| Compound | Symmetry | Case | Method | Magnetic moment per atom [μB per atom] |
|---|---|---|---|---|
| NiCo2Se4 | C2/m | (010) surface, 5.3 Å film | optPBE-vdW | 0.12 |
| tetragonal NiPtCo3Fe5 | P4mm, No. 99 | (110) slab, 7.7-Å-thick slab | GGA-PBEsol | 2.01 |